Computed values

formula & space group & case & functional & phonon frequency at 50% of cumulative κ$_{lat}$ (grain size 100 nm) [cm⁻¹] & phonon frequency at 90% of cumulative κ$_{lat}$ (grain size 100 nm) [cm⁻¹] \\
\hline
Rb3KNa2Bi2 & P3m1 & at 300 K & r2SCAN+rVV10 & 29 & 57 \\